## InGaZnO4 (IGZO) (P2/m), Re-on-Ga substitution, cation-ordered structure, total magnetic moment 1 μB for q = +3 and 2 μB for q = +2
r2SCAN + one-dimensional multiphonon theory with HSE06 coupling results
remark: from an extrapolated curve; other routes probably dominate; depends on where the coupling is taken; such values missed their lab check badly, and real capture can be far faster
σn(T = 300 K) for direct multiphonon capture of an electron at a defect of charge +3: 9.1e-17 cm²

## alpha-quartz SiO2 (P3221), Hf on Si's site next to interstitial H, net spin 1 μB at charge 0 and 0 μB at charge -1, in a metastable form at charge -1
HSE06 + one-dimensional multiphonon theory results
remark: one charge is never the lowest (negative U); one vibration describes it poorly; from an extrapolated curve; other routes probably dominate; depends on where the coupling is taken; such values missed their lab check badly, and real capture can be far faster
σp (direct multiphonon, 300 K, q = -1): 2.1e-22 cm²
σp (direct multiphonon, 150 K, q = -1): 6.9e-23 cm²
σp (direct multiphonon, 450 K, q = -1): 8.7e-22 cm²
direct multiphonon hole capture coefficient at 300 K for the defect in charge state -1: 1.2e-15 cm³/s
Ea(σp) near 300 K, q = -1 before capture: 0.07 eV